DFT results

We ran r²SCAN+rVV10 on CsUSe2 [R-3m] and found that its magnetic polarization J is 0.26 T and its spin polarization at EF is 100 %. We ran r²SCAN+U on LaCrSnO6 [P-31c] and found that its magnetic polarization J is 0.097 T. We ran r2SCAN on Cs2KGdF6 [I4/m] and found that its magnetic polarization J is 0.38 T. When V4CrFe [P4/mmm] is calculated with r2SCAN, the magnetic polarization J is 0.032 T and the spin polarization at EF is -32 %. We ran r2SCAN on Rb6AmO6 [R-3] and found that its magnetic polarization J is 0.13 T. We ran r2SCAN on HfTi3Bi3 [R-3] and found that its magnetic polarization J is 0.23 T and its spin polarization at EF is -2 %. When Cs2GaVF6 [R-3m] is calculated with r²SCAN+U, the magnetic polarization J is 0.13 T. We ran r2SCAN on CsReF6 [R-3] and found that its magnetic polarization J is 0.16 T.